ScWN3 (space group R3c)
functional: a learned potential, on a structure that the potential relaxed and DFT didn't
volume by a learned potential, on a structure that it relaxed and DFT didn't: 11.48 Å³ per atom
formation energy by a learned potential, on a structure that it relaxed and DFT didn't: -0.924 eV per atom
energy above rivals by a learned potential, on a structure that it relaxed and DFT didn't: 118 meV per atom

Zr2CuN3 (space group R-3m)
functional: a learned potential, on a structure that the potential relaxed and DFT didn't
volume by a learned potential, on a structure that it relaxed and DFT didn't: 13.12 Å³ per atom
formation energy by a learned potential, on a structure that it relaxed and DFT didn't: -1.273 eV per atom
energy above rivals by a learned potential, on a structure that it relaxed and DFT didn't: 47 meV per atom